compound	system	method	remark	result
β-YF3-structured YF3(111)–W(110) interface	-	r²SCAN+rVV10	-	interface distance d_int 2.09 angstrom
Al in place of Si at the interface of WSi2(110) on Si(111)	1.95×10¹⁴ per cm²	HSE06 hybrid DFT	an idealized interface; the same calculation in r2SCAN failed its lab check	n-type Schottky barrier height 0.69 eV; Schottky barrier height to p-type material, φ_Bp 0.47 eV
ScIn3/O-terminated diamond(111) Schottky junction	-	r²SCAN with HSE06 band edges	this method failed its lab check	φ_Bn 4.29 eV; φ_Bp 1.01 eV
crystalline CrW gate electrode on HfSiO4, with 4.5 O/nm² at the interface	-	r2SCAN meta-GGA	a learned potential made the glass	vacuum work function of the separated metal slab 4.989 eV; unrelaxed work of separation 1.236 J/m2